Crystal	Symmetry	Case	Theory	Result
gamma-molybdenum monocarbide	P-6m2	Pd replacing Mo (PdMo), 1-in-18 replacement	rev-vdW-DF2	density of states N(E) averaged over approximately EF ± 0.4 eV 0.293 states/eV per atom
HgMnF6	R-3	neutral H interstitial defect (H_{i}), simulation box of 32 atoms	HSE06	calculated gap between the highest occupied and lowest unoccupied levels 2.719 eV; net μ_spin per cell 13 μ_B; maximum atom-resolved spin moment 3.452 μ_B
Cu5Al	-	(10-10) film, about 8 Å thick ({11-20} on the underlying hexagonal axes), with Ag for the outermost Cu	LDA	E_vac − EF 4.60 eV
MnCu2Al Heusler alloy(110)	Fm-3m	thickness t = 4.1 Å	r2SCAN+SOC	density of states N(E) averaged over approximately EF ± 0.2 eV 0.507 states/eV per atom; maximum atom-resolved spin moment 4.116 μ_B; largest single-atom μ_orb (magnitude) 0.005 μ_B